First-principles data

We ran DFT (r2SCAN) on InGaAl4P6 (C222) (remark: doubtful: it includes the strain energy of another functional's geometry) and found that its ΔE_mix vs. I-4m2 GaAl2P3 and I-4m2 InAl2P3 is 1.473 meV per atom.